HSE06 run on TbPtP [F-43m, no. 216] finished: net magnetization = 2.00 μB/atom
r²SCAN run on InAlAsSb [P2_1/m, no. 11] finished: DOS within ~0.2 eV of E_F = 0.349 states/eV per atom